Calculated properties

rev-vdW-DF2 run on CsClF [I4/mmm], window: 120 400 finished: strongest Raman line between 120 and 400 cm⁻¹ = 391 cm⁻¹, highest vibration at Γ, without the longitudinal shift = 391 cm⁻¹
r2SCAN+rVV10 run on TlGeCl3 [P21/m] (remark: with a line 86% as strong at 319 cm⁻¹) finished: strongest Raman line between 120 and 400 cm⁻¹ = 247 cm⁻¹
r2SCAN+D4 run on BiCl3 [Pnma], window: 120 400 finished: strongest Raman line between 120 and 400 cm⁻¹ = 242 cm⁻¹, scattering efficiency of the strongest Raman line between 120 and 400 cm⁻¹ = 1637.2 10⁻⁹ per cm and steradian, scattering efficiency of all the Raman lines between 120 and 400 cm⁻¹, longitudinal ones aside = 3840.5 10⁻⁹ per cm and steradian, share of the strongest Raman line between 120 and 400 cm⁻¹ in the spectrum's area = 36 %, highest vibration at Γ, without the longitudinal shift = 308 cm⁻¹
r2SCAN+rVV10 run on SrBr2·H2O [Pnma] (remark: with a line 80% as strong at 258 cm⁻¹) finished: strongest Raman line between 120 and 400 cm⁻¹ = 362 cm⁻¹
r2SCAN+rVV10 run on LiIO2F2 [Imma] (remark: with a line 89% as strong at 212 cm⁻¹) finished: strongest Raman line between 120 and 400 cm⁻¹ = 141 cm⁻¹
r2SCAN run on CsRb(N3)2 [P4/nbm] (remark: with a line 96% as strong at 153 cm⁻¹) finished: strongest Raman line between 120 and 400 cm⁻¹ = 124 cm⁻¹
r2SCAN run on Sn2OF2 [C2/m], window: 120 400 finished: strongest Raman line between 120 and 400 cm⁻¹ = 206 cm⁻¹, scattering efficiency of the strongest Raman line between 120 and 400 cm⁻¹ = 343.9 10⁻⁹ per cm and steradian, scattering efficiency of all the Raman lines between 120 and 400 cm⁻¹, longitudinal ones aside = 1067.4 10⁻⁹ per cm and steradian, share of the strongest Raman line between 120 and 400 cm⁻¹ in the spectrum's area = 21 %, highest vibration at Γ, without the longitudinal shift = 630 cm⁻¹
r2SCAN run on Mo2LaCsO8 [P4/nnc] (remark: with a line 89% as strong at 328 cm⁻¹) finished: strongest Raman line between 120 and 400 cm⁻¹ = 314 cm⁻¹